## CrTe8Ti4 (C2/m, no. 12)
r²SCAN+rVV10 results
density: 6.23 g/cm3

## Li3N3SrV (R-3, no. 148)
r²SCAN shifted to the HSE06 gap results
zero-frequency electronic refractive index: 2.31
electronic part of the relative permittivity (ε_el): 5.34
index of refraction at 589 nm: 2.44
static electronic birefringence: 0.096
birefringence at 589 nm: 0.070
Abbe number V_d: 14

## InLi2Y (Fm-3m, no. 225)
r2SCAN meta-GGA results
interband contribution to ε_2 at 0.5 eV: 22
interband contribution to ε_2 at 0.75 eV: 23
interband contribution to ε_2 at 1 eV: 23
interband contribution to ε_2 at 1.25 eV: 18
interband contribution to ε_2 at 1.5 eV: 16
interband contribution to ε_2 at 2 eV: 14

## BPd2Pt4Y2 (I4/mmm, no. 139)
r2SCAN meta-GGA results
reflection dip wavelength λ_dip: 700 nm
reflectivity at the bottom of the spectral dip: 50 %

## Ac2H8Mg (Imm2, no. 44)
HSE06 hybrid DFT results
calculated band gap: 2.89 eV

## O5RuSr2 (Pnma, no. 62), 99Ru Mössbauer spectrum
r2SCAN meta-GGA results
Ru isomer shift relative to Ru metal: 0.33 mm/s
Mössbauer quadrupole coupling of ruthenium: 0.78 mm/s
electric field gradient (EFG) V_zz at ruthenium nuclei: 10.1 ×10²¹ V/m²
asymmetry parameter η of the Ru EFG tensor: 0.88

## CsPo4Rb (P4/mmm, no. 123)
r²SCAN+rVV10 results
magnitude of the Rb quadrupole coupling constant: 11.6 MHz
Rb NQR frequency ν_NQR (highest line): 5.81 MHz
electric field gradient (EFG) V_zz at polonium nuclei: -152 ×10²¹ V/m²
asymmetry parameter η of the Po EFG tensor: 0.00

## Ni5Y12Zn (Immm, no. 71)
r2SCAN meta-GGA results
modulus of rigidity (G): 24.5 GPa
E: 64.4 GPa
Poisson ratio: 0.31
density: 5.40 g/cm3
K: 57.3 GPa
universal anisotropy index A^U: 0.12

## BrCl2RbSn (P21/m, no. 11)
r²SCAN+rVV10 results
heat of formation: -1.56 eV per atom

## C12H13ClN2O3 (P21, no. 4)
r²SCAN+rVV10 shifted to the HSE06 gap results
photon energy hν at the 1 per micron onset of direct absorption: 4.29 eV
calculated absorption onset relative to the band gap: 0.02 eV
photon energy hν at the 10 per micron onset of direct absorption: 4.53 eV
589 nm absorption coefficient due to k-conserving transitions: 0.00 per μm
ideal solar conversion efficiency of a 0.5 micron thick PV cell without phonon-assisted absorption: 0.0 %

## MgPt (P4/mmm, no. 123)
r2SCAN meta-GGA results
average Bader charge of Mg: 1.62 e
average Bader charge of Pt: -1.62 e

## BaYbCdSbP (Cmc21)
r²SCAN+rVV10 results
real part of the dielectric function at 633 nm: 13
ε_2 at 633 nm: 5.0